With DFT-r2SCAN, we obtain for La2Co3Si (R-3m) a mass per unit volume of 8.06 g/cc. Calculations on BaLa2Ni (R3m) with DFT-r2SCAN yield a real part of the dielectric constant at a wavelength of 633 nm of -5.0 and an imaginary dielectric function ε2(633 nm) of 15. Calculations on C6H10N4O8S2Zn (P-1) with r2SCAN+rVV10 yield an average Bader volume of Zn of 8.9 Å³, an average Bader volume of C of 9.9 Å³, an average Bader volume of O of 16.3 Å³, an average Bader volume of N of 12.0 Å³, an average Bader volume of H of 3.3 Å³ and an average Bader volume of S of 5.0 Å³. With DFT-r2SCAN, we obtain for La4FeZn3 (P4/mmm) a 3d-projected electron count per Zn site in the occupied bands of 9.9 and a zinc 3d band centre (filled states only, Fermi level at zero) of -7.21 eV. With DFT-r2SCAN, we obtain for La2MnNi3Sb4 (P-4m2) a fractional change in magnetic moment per fractional change in volume of 0.48 and an inverse volume compressibility of 92.5 GPa. Calculations on Y10FeCd3 (P6_3/mmc) with DFT-r2SCAN yield a fractional change in magnetic moment per fractional change in volume of 1.45 and an inverse volume compressibility of 50.0 GPa. With DFT-r2SCAN, we obtain for TiFeP (P-62m) an avg. spin mag. moment per Fe (own + induced) of 1.7 μ_B. With r2SCAN+U+rVV10, we obtain for Tl2NiCl8 (C2/m) a magnetization M of 0.00 μB/atom.